r2SCAN+rVV10 predicts that the band of the O-H stretch of hydrogen-bonded OH bonded to Si (one mode per cell) at the reacting site after the step O-H* + Hf(MeCp)2Me(OMe) → O-Hf(MeCp)Me(OMe)* + MeCpH on α-cristobalite SiO2(101) with 4.9 single silanols per nm² (1.6 nm² cell) (remark: not checked against measurements; the product may have lower forms) has an out-of-plane IR intensity per cell of 310 km/mol.